First-principles data

r²SCAN+rVV10 run on Ir(111) slab with a p(2×2) array of O adatoms in threefold fcc positions (¼ monolayer), surface Ir atom (bonded to O and 9 Ir, and to Ga of the adsorbate; 1.2 Å below the adsorbate-free surface's top heavy atom; one of 2 alike) beside reacted GaCl3 (split into Cl2Ga (on Ir) and Cl (on Ir)), adsorbed at an areal density of 0.98/nm² (remark: other products may be lower) finished: bond length d(Ir-O) = 2.07 Å, shortest Ir-Ir bond distance = 2.64 Å, longest Ir–Ir bond length = 2.85 Å, length of the Ir-Ga bond to the adsorbed species = 2.49 Å